Task: estimate the rVV10 result for a two-dimensional (2D) nanosheet of TaPtS2Se2 (Cm) (2 layers).
Answer: DOS within ~0.2 eV of EF 0.623 states/eV per atom

Task: estimate the SCAN+rVV10 result for the (100) surface plane of Ti2Ta2Zn (Fmmm) (6.9 Å film) (remark: doubtful: it includes the strain energy of another functional's geometry).
Answer: surface energy σ 2.39 J m-2

Q: What does DFT-HSE06 give for the (001) surface plane of K2Ag2GeS4 (Fddd) (15.5 Å film)?
A: The electron affinity (EA) is 2.47 eV.

Q: What does DFT-PBEsol give for the (001) surface plane of CeRuSn (C2/m) (9.6 Å film)?
A: The calculated Eg is 0.00 eV.

Task: estimate the DFT-PBEsol result for Cu substituting for Rh in TaRh2Zn (I4/mmm) (1 in 16).
Answer: substitution energy 1.51 eV

Task: estimate the DFT-PBEsol result for Ta2PtGe2 (C2/m).
Answer: calculated Eg 0.00 eV

Q: What does HISS+SOC give for the (11-20) surface plane of ordered AlAs0.6Sb0.4 (R3m) (6.2 Å film)?
A: The calculated lowest direct bandgap is 0.889 eV.

Q: What does MACE-MPA-0 (machine-learned potential) give for ordered Sc0.2In0.6Al0.2N (Imm2)?
A: The E_f is -0.55 eV per atom.